Computed values

formula & case & theory & remark & oxygen-17 quadrupolar coupling C_Q [MHz] \\
\hline
amorphous InGaZnO$_4$ cooled from the melt at 270 K/ps & O atom (bonded to 3 In and 1 Ga; to 2 In and 1 Ga without the defect; 2.76 Å from the defect) at an O vacancy holding two H (charge 0; as two H on metals; the missing O was bonded to 2 In, 1 Ga and 1 Zn; nearest metals Ga at 1.8 Å, In at 2.2 Å, In at 2.3 Å, Zn at 2.3 Å and In at 3.6 Å) & LAK on r2SCAN geometries & such values missed their lab check; a learned potential made the glass & 2.40 \\